Simulation summary

Formula, Case, Method, Remark, Result
α-cristobalite SiO2(101) with 4.9 single silanols per nm², "band of the O-H stretch of hydrogen-bonded OH bonded to Si (the higher in wavenumber of 2 such; one mode per cell) at the reacting site before the step Zr-O-H* + HfCl4 → Zr-O-HfCl3* + HCl (earlier: ZrCl4 binds at O-H and loses Cl as HCl, then H2O replaces the grafted group's Cl with OH, releasing HCl (three times)), 1.6 nm² cell", r2SCAN+rVV10, -, mean bond distance of the stretching bonds 0.982 Å; Cartesian IFC between the bonded atoms in the bond direction 40.1 eV/Å²; length of the H···O hydrogen bond 1.78 Å
layered hexagonal Zn₀.₆₇Mg₀.₃₃O (layers constrained to be planar) doped with 4.17% Li on the cation sublattice and charge-compensated by 2.08% vacancies on the O sublattice, "stress-free, one quasi-random Zn30Mg16Li2O47 cell", DFT (LDA), not checked against measurements, total energy relative to the wurtzite structure 31.2 meV per formula unit